Simulation summary

Compound	Symmetry	System	Theory	Remark	Result
WMo7N4	Pmm2	neutral point defect V_Mo (site 6 of 7), 24-atom cell	DFT (PBEsol)	-	DOS near EF (about ±0.4 eV) 0.542 states/eV per atom
MgPb4Se5	C2/m	-	HSE06 hybrid DFT	-	atomic volume 27.6 Å³ per atom
potassium monophosphide (KP)	P212121	(100) slab, 15.0 Å film	r2SCAN meta-GGA	-	mean nearest-neighbor separation 2.710 Å; film thickness (nucleus to nucleus) 14.28 Å; shortest nearest-neighbor distance 2.116 Å
TaNbC2(11-20)	R3m	4.6 Å film	r2SCAN meta-GGA	-	DOS near EF (about ±0.2 eV) 0.473 states/eV per atom
Sc4TiN4(100)	I4/m	13.9 Å film	HSE06 hybrid DFT	-	theoretical VBM–CBM gap 0.00 eV
Ba3Ag3Al2CdGe6	F222	-	DFT (PBEsol)	doubtful: it relaxed to a cell whose proportions differ from the given one's by over 8%	DOS near EF (about ±0.4 eV) 0.281 states/eV per atom; alloy formation enthalpy from the I-4m2 parent compounds BaAgAlGe2 and BaAgCdGe2 -9.018 meV atom⁻¹
La2NiPtO6	C2/m	point defect Cu_Ni, 1 in 4	DFT (PBEsol)	not the ground state	theoretical ε(lowest unoccupied) − ε(highest occupied) 0.000 eV
La2Rh4ZnGa3	P-4m2	neutral point defect V_Rh (site 2 of 3), 30-atom cell	r2SCAN meta-GGA	-	DOS near EF (about ±0.4 eV) 0.529 states/eV per atom
TiGeO4	Pmc21	neutral point defect V_Ti, 24-atom cell	PBEsol+SOC	-	net spin magnetic moment per cell 2 μB; largest local magnetic moment (spin contribution) 0.569 μB; largest single-atom μ_orb (magnitude) 0.006 μB
Ga5P2As2Sb(100)	C2	8.9 Å film	HSE06 hybrid DFT	doubtful: it includes the strain energy of another functional's geometry	surface energy per unit area 1.00 J/m²
dilithium peroxide (LiO)	P-6m2	neutral point defect V_Li (site 1 of 2), 48-atom cell, O-rich	r2SCAN+D3(BJ)	-	defect formation enthalpy ΔHf 0.78 eV
Rb2CuAuCl2Br4(100)	I4/mmm	11.1 Å film	HSE06 hybrid DFT	-	theoretical VBM–CBM gap 1.13 eV